Computed values

## Na (110)–baddeleyite-type ZrO₂ (001) interface
r2SCAN+rVV10 results
interface spacing: 1.59 Å

## InGaP₂ (112) [zincblende (110)]/CdSnP₂ (110) junction, coincidence cell 3
r2SCAN+rVV10 results
remark: not checked against measurements
valence band offset (InGaP₂ relative to CdSnP₂): -0.07 eV
conduction band offset (InGaP₂ relative to CdSnP₂): 0.48 eV